DFT results

α-Al2O3 (#167), complex formed by a germanium-for-aluminum substitution and a carbon-for-oxygen substitution (GeAl–CO), charge 0, spin 1/2, about C1 symmetry, nucleus: O with 4 Al at 1.86 to 1.99 Å, 2.74 Å from the atom with the most spin, mean of 2 alike by HSE06 hybrid DFT -> net p spin on the atom (in its PAW sphere) 0.028 electrons
ordered Hf0.5Zr0.5O2 (#7), complex formed by an yttrium-for-zirconium substitution and an aluminum-for-zirconium substitution (YZr–AlZr), polar orthorhombic phase, Hf and Zr in alternate (001) planes, charge -1, spin 1/2, about C1 symmetry, nucleus: O with 1 Al at 1.91 Å, 1 Hf at 2.30 Å and 1 Y at 2.58 Å, with the most spin by HSE06 hybrid DFT (remark: this charge is never the stable one) -> net p spin on the atom (in its PAW sphere) 0.606 electrons
monoclinic HfO2 (P21/c), Al on Hf's site next to Sc on Hf's site, charge -1, spin 1/2, about C1 symmetry, nucleus: O with 1 Al at 1.87 Å, 1 Hf at 2.12 Å and 1 Sc at 2.76 Å, with the most spin by HSE06 hybrid DFT (remark: this charge is never the stable one) -> net p spin on the atom (in its PAW sphere) 0.521 electrons
cubic O3Y2, silicon-for-yttrium substitution (SiY), charge +2, spin 1/2, on the Y site with 6 O at a mean 2.28 Å, about C1 symmetry, nucleus: O with 4 Y at 2.21 to 2.37 Å, 2.67 Å from the atom with the most spin by HSE06 hybrid DFT -> net p spin on the atom (in its PAW sphere) 0.077 electrons
baddeleyite (O2Zr), palladium-for-zirconium substitution (PdZr), charge -3, spin 1/2, about C1 symmetry, nucleus: O with 2 Zr at 1.96 to 2.05 Å and 1 Pd at 2.16 Å, 2.16 Å from the atom with the most spin by HSE06 hybrid DFT -> net p spin on the atom (in its PAW sphere) 0.034 electrons
wurtzite AlN (P63mc), Au on Al's site, charge -1, spin 1/2, about C3v symmetry, nucleus: N with 3 Al at 1.81 to 1.84 Å and 1 Au at 2.20 Å, 2.2 Å from the atom with the most spin, mean of 3 alike by HSE06 hybrid DFT -> net p spin on the atom (in its PAW sphere) 0.040 electrons
rocksalt MgO, complex formed by a scandium-for-magnesium substitution and a boron-for-magnesium substitution (ScMg–BMg), charge -1, spin 1/2, about Cs symmetry, nucleus: O with 5 Mg at 2.05 to 2.21 Å and 1 Sc at 2.13 Å, 2.96 Å from the atom with the most spin by HSE06 hybrid DFT -> net p spin on the atom (in its PAW sphere) 0.017 electrons
zircon-type HfO4Si, complex formed by a vacant oxygen site and antisite silicon on the hafnium sublattice (VO–SiHf), charge -1, spin 1/2, about C1 symmetry, nucleus: O with 1 Si at 1.60 Å and 1 Hf at 2.06 Å, 2.42 Å from the atom with the most spin by HSE06 hybrid DFT -> net p spin on the atom (in its PAW sphere) 0.022 electrons